formula; space group; system; theory; remark; result
hexagonal iron monotelluride; -; +0.5% uniaxial strain along [0001]; LDA; -; computed band gap 0.00 eV
ordered Hf₀.₅Ti₀.₅Si; Pmc2₁; -; LDA; -; longest distance from Hf to its first shell of neighbours 2.862 Å
Er₄Ni₇Ga₆; Im3̄m; -; PBE; -; energy of formation -0.57 eV/atom
CdZnGeO4; Imma; +0.5% biaxial strain in the (010) plane; PBEsol; -; mean electron mass 0.19 m_e
Ni3Cu; I4/mmm; -; PBE; -; energy of formation 0.03 eV/atom
NiAuSn₈; C222; -; PBE; doubtful: it includes the strain energy of another functional's geometry; energy of formation -0.01 eV/atom
FeCoNi₂B₄; Pm; -; SevenNet-l3i5 (machine-learned potential); -; lowest optical phonon at the zone centre (negative if imaginary) 128.3 cm⁻¹
KAuH2O2; Pm; -; SevenNet-0 (machine-learned potential); -; bulk modulus 31 GPa